Calculated properties

crystal & method & result \\
\hline
SiCl3OCH(CH2N(CH3)2)(CH3) adsorbed on Ni-terminated δ-Ni2Si(100) (axes b < a < c) & rev-vdW-DF2 & nearest surface Ni distance from adsorbate N 2.08 Å; nearest surface Ni distance from adsorbate Cl 2.56 Å; maximum C–C bond distance in the adsorbate 1.53 Å; maximum C-N bond length within the adsorbate 1.50 Å; intramolecular C–O bond length of the adsorbed species 1.46 Å; intramolecular O–Si bond length of the adsorbed species 1.61 Å \\
Ni(111) with adsorbed CH3NH & rev-vdW-DF2 & nearest surface Ni distance from adsorbate N 1.92 Å; intramolecular C–H bond length of the adsorbed species 1.10 Å; intramolecular C–N bond length of the adsorbed species 1.48 Å; intramolecular N–H bond length of the adsorbed species 1.03 Å \\